DFT results

When monoclinic NiMn₄O₈ (No. 12) (at a temperature of 600 K) is calculated with r2SCAN+U, the lattice thermal conductivity is 6.8 W/(m K), the isotopically pure lattice thermal conductivity is 6.8 W/(m K), the lattice thermal conductivity in 100 nm grains is 5.3 W/(m K), the lattice thermal diffusivity is 2.0 mm²/s, the isochoric heat capacity is 3.38 MJ/(m³ K) and the heat capacity weighted anharmonic linewidth percent of frequency is 2.5.